According to DFT-PBEsol, a neutral vacant carbon site (VC) in TiCrC [R3m] (relative to the pure elements, supercell of 36 atoms) has an energy of formation of 2.05 eV.
At the DFT (LDA) level, a neutral S vacancy (site 1 of 3) in NbW3S3Se5 [P3m1] (36-atom cell, from the pure elements) (remark: doubtful: it includes the strain energy of another functional's geometry) shows an energy of formation of 3.95 eV.
According to DFT-r2SCAN, a neutral vacant antimony site (VSb) in FrNa₂SbS₄ [I4̄2m] (relative to the pure elements, supercell of 32 atoms) has an energy of formation of 4.46 eV.
At the DFT-PBEsol level, a neutral nitrogen-on-gallium antisite defect (NGa) in Sc₃GaN [Pm3̄m] (relative to the pure elements, supercell of 35 atoms) shows an energy of formation of 1.86 eV.
At the DFT-r2SCAN level, a neutral vacant sulfur site (VS) (site 1 of 4) in Zn₇S₄Se₃ [Cm] (relative to the pure elements, supercell of 28 atoms) shows an energy of formation of 4.06 eV.
According to r2SCAN+D3(BJ), a neutral O vacancy (next to 1 Sn and 3 Zn) in CdZn3Sn2O8 [R-3m] (28-atom cell, from the pure elements) has an energy of formation of 3.14 eV.
At the DFT-PBEsol level, a neutral Hg vacancy (site 1 of 3) in CdHg6ZnS8 [P-42m] (32-atom cell, from the pure elements) shows an energy of formation of 2.51 eV.
At the DFT-r2SCAN level, a neutral zirconium-on-hafnium antisite defect (ZrHf) (site 2 of 2) in Hf₃Zr₂S₈Te₂ [P3̄m1] (relative to the pure elements, supercell of 45 atoms) (remark: doubtful: it includes the strain energy of another functional's geometry) shows an energy of formation of -0.01 eV.
At the DFT-HSE06 level, a neutral Te vacancy in Sc5Ge2Te2 [Cmce] (36-atom cell, from the pure elements) (remark: doubtful: it includes the strain energy of another functional's geometry) shows an energy of formation of 4.12 eV.
At the SevenNet-l3i5 (machine-learned potential) level, a neutral vacant germanium site (VGe) (9-fold site) in Y₂Sc₄Ge₃O₂ [I4/mmm] (relative to the pure elements, supercell of 33 atoms) shows an energy of formation of 2.40 eV.
According to DFT (LDA), a neutral vacant carbon site (VC) (site 1 of 3) in Sc₈C₅ [C2/m] (26-atom supercell, Sc-rich conditions) (remark: doubtful: it includes the strain energy of another functional's geometry) has an energy of formation of -0.58 eV.
At the DFT-PBEsol level, a neutral Y-on-Ag antisite in CaY2Ag6 [P6/mmm] (27-atom cell, from the pure elements) shows an energy of formation of 0.92 eV.
According to MACE-MPA-0 (machine-learned potential), a neutral arsenic-on-phosphorus antisite defect (AsP) in Al₂PAs [P4̄m2] (relative to the pure elements, supercell of 32 atoms) has an energy of formation of 0.29 eV.
According to DFT-HSE06, a neutral Zn interstitial in Cd5Zn3Se8 [P3m1] (48-atom cell, from the pure elements) has an energy of formation of 2.04 eV.
At the DFT-HSE06 level, a neutral vacant oxygen site (VO) (next to 1 Al, 1 Cu and 2 Ga) in Cu₂GaAlO₄ [Pmma] (relative to the pure elements, supercell of 32 atoms) (remark: doubtful: it includes the strain energy of another functional's geometry) shows an energy of formation of 5.02 eV.
According to DFT-r2SCAN, a neutral vacant selenium site (VSe) (site 1 of 2) in La₅PSe₄ [I4/mmm] (relative to the pure elements, supercell of 30 atoms) has an energy of formation of 5.12 eV.
According to PET-MAD-S 1.6 (machine-learned potential), a neutral S-on-Se antisite (site 5 of 6) in TaSn3S2Se6 [P3m1] (36-atom cell, from the pure elements) (remark: doubtful: it includes the strain energy of another functional's geometry) has an energy of formation of -0.24 eV.
At the DFT (LDA) level, neutral interstitial germanium (Geᵢ) in Ge₃Si₂ [C2/c] (50-atom supercell, Ge-rich conditions) (remark: doubtful: it includes the strain energy of another functional's geometry) shows an energy of formation of 3.13 eV.
According to BEEF-vdW, a neutral N vacancy (site 7 of 8) in In5Ga2AlN8 [P3m1] (48-atom cell, from the pure elements) (remark: doubtful: it includes the strain energy of another functional's geometry) has an energy of formation of 1.00 eV.
According to DFT-HSE06, a neutral vacant oxygen site (VO) (next to 3 Mg and 1 Ti) in Mg₄TiSiO₈ [C2/m] (relative to the pure elements, supercell of 28 atoms) (remark: doubtful: it includes the strain energy of another functional's geometry) has an energy of formation of 6.54 eV.
According to DFT (LDA), a neutral P interstitial in TaNb2P3 [Cm] (48-atom cell, from the pure elements) (remark: doubtful: it includes the strain energy of another functional's geometry) has an energy of formation of 2.44 eV.
At the DFT-r2SCAN level, a neutral vacant vanadium site (Va_V) in Sr₃VN₃ [Cmcm] (relative to the pure elements, supercell of 28 atoms) shows an energy of formation of 7.19 eV.
At the optB88-vdW level, a neutral O interstitial in Cs2LuAgBr6 [Fm-3m] (30-atom cell, from the pure elements) (remark: doubtful: it includes the strain energy of another functional's geometry) shows an energy of formation of 0.03 eV.
At the DFT-HSE06 level, a neutral vacant indium site (VIn) (site 1 of 3) in In₃Ga₂Al₂As₇ [P1] (relative to the pure elements, supercell of 28 atoms) (remark: doubtful: it includes the strain energy of another functional's geometry) shows an energy of formation of 4.25 eV.